We ran r²SCAN+U on the (210) surface of MoBaO₄ [Pnma] (against: GaAs) (remark: the crystal distorts in a learned potential) and found that its ionisation energy I at the semilocal level is 8.04 eV and its EA (semi-local DFT) is 3.21 eV.

When Sr₂PI [R3̄m] is calculated with HSE, the theoretical minimum direct energy gap is 2.44 eV.

We ran r²SCAN on the (011̄8) surface of Bi₄CuNiMg₂Sm₂ [R3m] (remark: on the second side of (01−18), next to Ni) and found that its kinetic barrier to dissociation of surface-bound H₂ with the r2SCAN meta-GGA is 0.03 eV and its E_TS(H₂ dissociation, r²SCAN) is -0.56 eV.

When YIn₂B₃O₉ [P3̄c1] is calculated with r²SCAN, the magnetization M is 0.00 Bohr magnetons per atom.

We ran HSE on Pb2SbF7 [Cmc21] and found that its theoretical band-gap energy is 5.70 eV.

When CrV5F24 [P-1] is calculated with PBE0, the theoretical density is 2.89 g/cc and the energy above the lowest-energy combination of other phases is 36 meV/atom.

When (N2)(N2O4) [P21/c] is calculated with r²SCAN+rVV10, the atomic volume is 14.5 A^3/atom.

We ran r²SCAN on the (101̄1) surface of AgLiCl₂ [R3̄m] and found that its surface energy γ is 0.28 J m⁻².